Computed values

Q: What does PBE+D3(BJ) give for Y₄SSeTe₄ (C2/m, #12) (at p = 4 GPa)?
A: The a is 19.33 Å, the b-axis length is 4.025 Å, the unit-cell parameter c is 6.972 Å, the theoretical density is 6.027 g/cc, the mean nearest-neighbor separation is 2.877 Å and the average distance from the Y site to its 6 nearest neighbors is 2.892 Å.

Experiment gives unstrained AlN (wurtzite, P63mc) a static permittivity of 8.5 (300 K).
Task: estimate the PBE result for wurtzite aluminium nitride (P6$_{3}$mc) (-0.75% uniaxial strain along [11-20]).
Answer: static k value 9